## rhombohedral Sn2Te3 (R-3m)
HSE06 results
electronic density of states near the Fermi level (within about 0.2 eV): 0.431 states/eV per atom

## NbIr2Rh (P4/mmm), neutral C interstitial, 32-atom cell, from the pure elements
PET-MAD-S 1.6 (machine-learned potential) results
defect formation enthalpy ΔHf: 2.0 eV

## Cd2SeS (Pmc21)
mBJ results
calculated electronic band gap: 2.2 eV

## L12 CrPt3, (311) surface plane, 3.5 Å film
vdW-DF-cx results
magnetic moment per atom: 0.8 Bohr magnetons per atom

## cubic KRbCoF6 (F-43m)
WC results
remark: doubtful: the run may have ended in a false, metastable or unconverged electronic or spin state
magnetic moment per atom: 0.5 Bohr magnetons per atom

## hexagonal HfMoN2 (P-6m2), neutral nitrogen on the molybdenum site (N(Mo)), 32-atom cell, from the pure elements
HSE06 results
remark: doubtful: it includes the strain energy of another functional's geometry
defect formation enthalpy ΔHf: 0.8 eV

## tetragonal MgAuZn2 (I-4m2)
rev-vdW-DF2 results
remark: doubtful: it includes the strain energy of another functional's geometry
formation energy per atom: -0.3 eV atom⁻¹

## monoclinic Ca2Ir2Al3 (C2/m)
PBEsol results
electronic density of states near the Fermi level (within about 0.4 eV): 0.468 states/eV per atom

## monoclinic Ba2VO4 (P2_1/c), bromine-on-oxygen substitution (Br(O)) (site 4 of 4), 1 in 16
HSE06 results
remark: doubtful: two programs disagree under PBEsol
largest atomic spin magnetic moment: 1.290 μ_B

## BaZnIn3 (I4mm), (100) surface, 4.7 Å film
HSE06 results
remark: doubtful: it includes the strain energy of another functional's geometry
specific surface energy: 0.7 J m-2

## Ag2CuAl4 (Imm2), (110) surface, 11.3 Å film
r2SCAN results
electronic density of states near the Fermi level (within about 0.2 eV): 0.300 states/eV per atom

## orthorhombic Zr2MoGe6 (C222), neutral molybdenum vacancy (V(Mo)), 36-atom cell, from the pure elements
LDA results
remark: doubtful: it includes the strain energy of another functional's geometry
defect formation enthalpy ΔHf: 2.5 eV

## Zr3InN (Cmcm)
r2SCAN results
cell parameter a: 3.381 angstrom
unit-cell edge length b: 11.93 angstrom
cell length c: 9.201 angstrom

## trigonal Ru5Co3 (P3m1)
OFR2 results
electronic density of states near the Fermi level (within about 0.4 eV): 1.027 states/eV per atom
spin polarisation of the electronic states near the Fermi level: -6.67 %
largest atomic spin magnetic moment: 1.473 μ_B

## tetragonal MnGaSn (I4/mmm)
LDA results
remark: doubtful: it includes the strain energy of another functional's geometry
formation energy per atom: 0.0 eV atom⁻¹

## FePO4 (C2), Ge substituting for P, 1 in 4
r2SCAN results
remark: doubtful
total spin moment ms of the cell: 0.126 μ_B
largest atomic spin magnetic moment: 4.051 μ_B